monoclinic K2CaZn2O4 (C2/m, monoclinic) was studied in r2SCAN meta-GGA, where its theoretical minimum direct band gap equals 2.47 eV.
monoclinic Y3Ti3O8Se2 (P2_1/m, monoclinic) was studied in HSE06 hybrid DFT, where its theoretical minimum direct band gap equals 1.62 eV.
hexagonal K3Bi (P6_3/mmc, hexagonal) was studied in HSE06 hybrid DFT, where its theoretical minimum direct band gap equals 0.54 eV, its theoretical electronic band gap E_g with SOC included equals 0.06 eV and its theoretical min. direct gap (incl. SOC) equals 0.06 eV.
Sr3YRhO6 (R-3c) was studied in GW (G0W0@r²SCAN), where its theoretical minimum direct band gap equals 4.31 eV, its QP renormalization factor Z_VBM equals 0.75, its quasiparticle renormalization factor Z at the CBM equals 0.77, its theoretical electronic band gap E_g with SOC included equals 4.25 eV and its theoretical min. direct gap (incl. SOC) equals 4.30 eV.
Within r2SCAN meta-GGA, trigonal PbPaWO6 (P-31c, trigonal) is found to have a theoretical minimum direct band gap of 0.20 eV and a theoretical electronic band gap E_g with SOC included of 0.00 eV.
monoclinic C8H14O10 (P2_1/c, monoclinic) was studied in r²SCAN+rVV10, where its theoretical minimum direct band gap equals 5.34 eV.
triclinic CsMnTiS3 (P-1, triclinic) was studied in HSE06 hybrid DFT, where its theoretical minimum direct band gap equals 1.90 eV.
Within HSE06 hybrid DFT, triclinic CdZn2(PO4)2 (P-1, triclinic) is found to have a theoretical minimum direct band gap of 5.01 eV and a theoretical electronic band gap E_g with SOC included of 4.75 eV.
tetragonal Ba2Ag2TeSeF2 (P4mm, tetragonal) was studied in HSE06 hybrid DFT, where its theoretical minimum direct band gap equals 2.23 eV, its theoretical electronic band gap E_g with SOC included equals 2.04 eV and its theoretical min. direct gap (incl. SOC) equals 2.04 eV.
orthorhombic Rb2PH (Pnma, orthorhombic) was studied in HSE06 hybrid DFT, where its theoretical minimum direct band gap equals 1.92 eV and its theoretical electronic band gap E_g with SOC included equals 1.90 eV.
Within r²SCAN+rVV10, LiAgI2 (P3m1) is found to have a theoretical minimum direct band gap of 2.65 eV and a theoretical electronic band gap E_g with SOC included of 2.43 eV.
Within HSE06 hybrid DFT, monoclinic Ag2CuPdF6 (P2_1/c, monoclinic) is found to have a theoretical minimum direct band gap of 3.48 eV.
cubic ordered CsBr0.25Cl0.75 (Pm-3m, cubic) was studied in r²SCAN+rVV10, where its theoretical minimum direct band gap equals 5.13 eV.
Within HSE06 hybrid DFT, rhombohedral GaSiTe (R-3m, rhombohedral) is found to have a theoretical minimum direct band gap of 1.62 eV, a theoretical electronic band gap E_g with SOC included of 1.08 eV and a theoretical min. direct gap (incl. SOC) of 1.53 eV.
monoclinic ScPaBr6 (C2/m, monoclinic) was studied in HSE06 hybrid DFT, where its theoretical minimum direct band gap equals 1.11 eV.
tetragonal Ca3MgS4 (P4/mmm, tetragonal) was studied in HSE06 hybrid DFT, where its theoretical minimum direct band gap equals 3.40 eV and its theoretical electronic band gap E_g with SOC included equals 3.37 eV.
Within HSE06 hybrid DFT, monoclinic BaCaWF7 (P2_1/c, monoclinic) is found to have a theoretical minimum direct band gap of 3.81 eV.
tetragonal RaSnF4 (P4/nmm, tetragonal) was studied in HSE06 hybrid DFT, where its theoretical minimum direct band gap equals 4.51 eV, its theoretical electronic band gap E_g with SOC included equals 4.44 eV and its theoretical min. direct gap (incl. SOC) equals 4.49 eV.
Within HSE06 hybrid DFT, SrCaCdP2 (Cmc21) is found to have a theoretical minimum direct band gap of 1.88 eV and a theoretical electronic band gap E_g with SOC included of 1.74 eV.
rhombohedral Ni3PoO6 (R3, rhombohedral) was studied in HSE06 hybrid DFT, where its theoretical minimum direct band gap equals 1.40 eV and its theoretical electronic band gap E_g with SOC included equals 1.30 eV.
Within HSE06 hybrid DFT, rhombohedral Na2MgGeCl6 (R3, rhombohedral) is found to have a theoretical minimum direct band gap of 4.84 eV and a theoretical electronic band gap E_g with SOC included of 4.68 eV.
Within r2SCAN meta-GGA, monoclinic CuS3O9 (Cc, monoclinic) is found to have a theoretical minimum direct band gap of 1.40 eV.
monoclinic Ca3N2 (C2/m, monoclinic) was studied in HSE06 hybrid DFT, where its theoretical minimum direct band gap equals 2.48 eV and its theoretical electronic band gap E_g with SOC included equals 2.42 eV. When Ca3N2 (α, anti-bixbyite, Ia-3) is measured, the band gap is 1.55 eV.
Within HSE06 hybrid DFT, trigonal Rb2GeAs2Se6 (P-3, trigonal) is found to have a theoretical minimum direct band gap of 1.16 eV and a theoretical electronic band gap E_g with SOC included of 0.90 eV.